Calculated properties

- NaTlTiF$_{6}$ [P312]: r²SCAN hole effective mass in the ab plane 1.9 m_0, m*$_{h}$,∥c 1.1 m_0
- TiPd2Zn [Fm-3m]: r²SCAN (remark: metallic, and in good metals electrons carry most of the heat) bulk modulus divided by modulus of rigidity 4.86, v$_{l}$ 4.83 km s⁻¹, shear sound velocity 1.94 km s⁻¹, Debye sound velocity v$_{D}$ 2.20 km s⁻¹, Debye characteristic temperature 267 K, theoretical minimum κ$_{L}$ 0.81 W/m-K
- Nb$_{2}$CrFe [P4/mmm]: r²SCAN formation enthalpy 0.11 eV/atom
- SrSi$_{7}$N$_{10}$ [Pc]: r²SCAN single-crystal elastic constant C11 306 GPa, single-crystal elastic constant C12 130 GPa, single-crystal elastic constant C13 82.4 GPa, single-crystal elastic constant C22 297 GPa, single-crystal elastic constant C23 67.6 GPa, single-crystal elastic constant C33 335 GPa
- Sc$_{2}$SnTe$_{4}$ [C2/m]: r2SCAN+rVV10 single-crystal elastic constant C11 57.8 GPa, single-crystal elastic constant C12 27.9 GPa, single-crystal elastic constant C13 25.2 GPa, single-crystal elastic constant C22 72.3 GPa, single-crystal elastic constant C23 23.4 GPa, single-crystal elastic constant C33 72.2 GPa
- SrNiRhGe$_{2}$ [I$\bar{4}$m2]: r²SCAN absolute value of eQV_zz/h at the nickel nucleus 7.99 MHz, max. NQR freq. (Ni) 4.00 MHz, V$_{zz}$(Rh) -3.03 ×10²¹ V/m², Rh-site field-gradient asymmetry parameter 0.00, V$_{zz}$(Ge) 7.44 ×10²¹ V/m², Ge-site field-gradient asymmetry parameter 0.54
- Na$_{2}$Li$_{2}$PdO$_{4}$ [C2/m]: r²SCAN energy separation ΔE to the next valence band 0.04 eV
- NaZn2GaSe4 [I-42m]: r2SCAN+SOC energy separation between the VBM and the split-off band 0.37 eV, spin-orbit-induced spin splitting in the valence band 0.00 meV, valence-band linear Rashba/Dresselhaus spin-splitting coefficient 0.15 eV Å, spin-orbit-induced spin splitting in the conduction band 0.00 meV
- SrCuPuSe$_{4}$ [P2$_{1}$/m]: r²SCAN minimum copper–selenium bond distance d$_{min}$ 2.35 Å, minimum plutonium–selenium bond distance d$_{min}$ 2.86 Å, minimum strontium–selenium bond distance d$_{min}$ 3.07 Å
- AlLa3MnSe7 [P63]: r2SCAN+rVV10 bulk modulus divided by modulus of rigidity 2.10, v$_{l}$ 3.95 km s⁻¹, shear sound velocity 2.13 km s⁻¹, Debye sound velocity v$_{D}$ 2.38 km s⁻¹, Debye characteristic temperature 240 K, theoretical minimum κ$_{L}$ 0.53 W/m-K
- CsLaO$_{2}$ [P6$_{3}$/mmc]: HSE calculated electronic band gap 4.26 eV
- CeCoGe$_{3}$ [I4mm]: r²SCAN shear modulus G 55.6 GPa, Young's modulus 141 GPa, lateral contraction ratio ν 0.27, density ρ 7.66 g/cm^3, modulus of hydrostatic compression 102 GPa, universal elastic anisotropy index 0.12
- Zr3AuIn2 [P4/mmm]: r²SCAN absorption cross section per unit volume of a small sphere in water from 400 to 700 nm 16 μm²/μm³, absorption cross section per unit volume of a small sphere in water from 700 to 1350 nm 6.3 μm²/μm³
- C6H15NO2 [P-1]: r2SCAN+rVV10 single-crystal elastic constant C44 4.5 GPa, single-crystal elastic constant C55 6.8 GPa, single-crystal elastic constant C66 6.8 GPa, single-crystal elastic constant C14 2.0 GPa, single-crystal elastic constant C15 -1.0 GPa, single-crystal elastic constant C16 -0.5 GPa
- Fr$_{2}$Na$_{3}$Br$_{5}$ [C2/m]: r2SCAN+SOC spin-orbit-induced spin splitting in the valence band 0.00 meV, valence-band linear Rashba/Dresselhaus spin-splitting coefficient 0.00 eV Å, spin-orbit-induced spin splitting in the conduction band 0.00 meV, spin-splitting parameter α of the conduction band 0.00 eV Å
- RbVP$_{2}$O$_{7}$ [P2$_{1}$/c]: r2SCAN+U absolute difference between majority- and minority-spin VBM energies 1.72 eV, opposite-spin conduction band edge above the CBM 1.28 eV
- Ba2Sr5B4S13 [C2/c]: r²SCAN single-crystal elastic constant C44 19.4 GPa, single-crystal elastic constant C55 26.6 GPa, single-crystal elastic constant C66 20.0 GPa, single-crystal elastic constant C15 -3.7 GPa, single-crystal elastic constant C25 0.6 GPa, single-crystal elastic constant C35 4.2 GPa
- Eu$_{2}$NI [R$\bar{3}$m]: r2SCAN+rVV10 formation enthalpy -1.45 eV/atom
- Mg5Hf3 [P4/mmm]: r²SCAN Hf 5d partial density of states at the Fermi level per eV per Hf atom 0.94
- NaNpN$_{2}$ [C2/m]: r²SCAN single-crystal elastic constant C46 -11.4 GPa
- K$_{2}$MoF$_{5}$ [C2/c]: r2SCAN+U magnetic moment per atom 0.00 μ_B/atom
- BaPd2Ge2 [P4/nmm]: r²SCAN absorption cross section per unit volume of a small sphere in water from 400 to 700 nm 34 μm²/μm³, absorption cross section per unit volume of a small sphere in water from 700 to 1350 nm 4.7 μm²/μm³
- RhPtAuIn [Pmmm]: r²SCAN DOS at the Fermi level 0.82 per eV per atom
- TlCaFeCl$_{5}$ [C2/c]: r2SCAN+U+rVV10 occupation n_6s per Tl atom 2.0, centroid of the occupied Tl 6s PDOS (E$_{VBM}$ = 0) -3.36 eV, occupation n_6p per Tl atom 0.7, occupation n_3d per Fe atom 6.2, centroid of the occupied Fe 3d PDOS (E$_{VBM}$ = 0) -3.61 eV, occupation n_3p per Cl atom 5.6